1. tailed-C7 adsorbed on Ru(0001), tailed-C7: a ring of six bare carbon atoms with a seventh on it: rev-vdW-DF2 (remark: this method missed its lab check) ΔE_form (ref. CH4(g) and H2(g)) 11.87 eV
2. CuO(acac) adsorbed on the Cu(111) surface, acac: acetylacetonate: r2SCAN+rVV10//rev-vdW-DF2 (remark: the same calculation in rev-vdW-DF2 missed its lab check) E_f (vs. Cu(s), CH4(g), H2O(g), H2(g)) 5.96 eV
3. an O vacancy in amorphous In-Ga-Zn oxide (In:Ga:Zn = 5:1:3), mean over sites, Fermi level at the conduction band minimum, against ½O2: HISS (remark: a learned potential made the glass; not checked against measurements) formation energy of the defect in the +2 charge state 3.63 eV
4. CCHCO on Rh(211): RPBE//rev-vdW-DF2 (remark: the same calculation in rev-vdW-DF2 missed its lab check) energy of formation from CH4(g), H2O(g) and H2(g) 4.33 eV
5. +2 charged peroxide defect (self-trapped holes) in melt-quenched amorphous InGaZnO4 (3 K/ps), on atoms within a few Å of an O site at the top of the valence band, originally bonded to Ga at 1.84 Å, Ga at 1.90 Å, Zn at 1.97 Å, In at 2.22 Å, Fermi level at the conduction band minimum, against the perfect film: HISS (remark: a learned potential made the glass; not checked against measurements, and a related check on crystals missed; one site in one model) formation energy of the defect in the +2 charge state 4.48 eV
6. CH2OH(ads) on PhEt/Mo(110) (PhEt coverage 1.7 nm⁻²), 1.75 nm² cell, PhEt: ethylbenzene: RPBE//rev-vdW-DF2 (remark: the same calculation in rev-vdW-DF2 missed its lab check on clean surfaces; the search may have missed a lower arrangement of the layer) energy of formation from CH4(g), H2O(g) and H2(g) 1.65 eV
7. Co(CO) adsorbed on the Si-precovered (12.8 nm⁻²), Co/Si-terminated (100) surface of CoSi, supercell area of 1.17 nm²: rev-vdW-DF2 (remark: this method missed its lab check on clean surfaces) E_f (vs. Co(s), CH4(g), H2O(g), H2(g)) 0.74 eV, change in adsorbate binding energy from the clean surface (positive = weakened, negative = strengthened) -0.95 eV
8. Ti(N(CH3)2) adsorbed on Si/Ti-terminated C54-TiSi2(131) (axes a < b < c): r2SCAN+rVV10//rev-vdW-DF2 (remark: the same calculation in rev-vdW-DF2 missed its lab check) E_f (vs. Ti(s), CH4(g), NH3(g), H2(g)) 0.41 eV
9. SiSiSi on Ir(111): RPBE//rev-vdW-DF2 (remark: the same calculation in rev-vdW-DF2 missed its lab check; an adsorbate's atoms are at most weakly bonded to each other; some starts fell apart, so it may be short-lived) ΔE_form (ref. SiH4(g) and H2(g)) -3.37 eV
10. Me-amd adsorbed on Al/Rh-terminated RhAl(110), Me-amd: N,N'-dimethylacetamidinate: optB88-vdW//rev-vdW-DF2 (remark: the same calculation in rev-vdW-DF2 missed its lab check) energy of formation from CH4(g), NH3(g) and H2(g) 3.02 eV
11. O vacancy in amorphous In–Ga–Zn–O with a cation ratio In:Ga:Zn of 2:1:1, mean of 3 O sites, each with 2 In + 2 Zn nearest neighbours, EF = CBM, against ½O2: hybrid DFT (HSE06) (remark: a learned potential made the glass; not checked against measurements; some of its traps are shallow in r2SCAN, and may ionise in a larger cell) formation energy of the defect in the 0 charge state 3.65 eV
12. an interstitial O2 molecule in amorphous In-Ga oxide (In:Ga = 2:1), at a site beside a void where it rests at charge 0 as a triplet O2 molecule, with O bonded to no metal, and O bonded to no metal, Fermi level at the conduction band minimum, against O2 gas: DFT (r2SCAN) (remark: a learned potential made the glass; not checked against measurements, and a related check on crystals missed; without dispersion; one site in one model; includes a lasting rearrangement of the glass) formation energy of the defect in the -2 charge state 0.66 eV
13. interstitial O in amorphous In-Ga-Zn oxide (In:Ga:Zn = 4:1:1), at a site where it rests at charge 0 as a peroxide ion, with O bonded to In at 2.12 Å, Ga at 2.18 Å, and O bonded to Zn at 1.97 Å, In at 2.12 Å, Fermi level at the conduction band minimum, against ½O2: DFT (r2SCAN) (remark: a learned potential made the glass; not checked against measurements, and a related check on crystals missed; one site in one model; includes a lasting rearrangement of the glass) formation energy of the defect in the 0 charge state 0.87 eV, formation energy of the defect in the -2 charge state -1.03 eV
14. RhCl2 adsorbed on Si-terminated MnP-type RhSi(011) (axes b < a < c): r2SCAN+rVV10//rev-vdW-DF2 (remark: the same calculation in rev-vdW-DF2 missed its lab check; some starts fell apart, so it may be short-lived) ΔEf (vs. Rh(s), HCl(g), H2(g)) -1.78 eV
15. CH2CC on the Sc/Si-terminated ScSi(010) surface (c < a < b setting): optB88-vdW//rev-vdW-DF2 (remark: the same calculation in rev-vdW-DF2 missed its lab check) ΔE_form (ref. CH4(g) and H2(g)) 3.53 eV
16. Ir(CH2CHCH2)(CH2CHCH) adsorbed on Si-terminated IrSi(011) (axes b < a < c): RPBE//rev-vdW-DF2 (remark: the same calculation in rev-vdW-DF2 missed its lab check) ΔEf (vs. Ir(s), CH4(g), H2(g)) 7.08 eV
17. CCCCC surface species on a NbSi2(10-12) slab with silicon termination: rev-vdW-DF2 (remark: this method missed its lab check) ΔE_form (ref. CH4(g) and H2(g)) 7.75 eV
18. interstitial O near the interface of HfO2/SiO2 on Si(001), 3.5 Å into the Si from interface 1, the upper (001) face of Si against SiO2, bonded to 2 Si at charge 0, Fermi level at the VBM of Si, against O2 molecules: HISS (remark: one site in one model; not converged with the cell's size; not checked against measurements) formation energy, charge state 0 -3.25 eV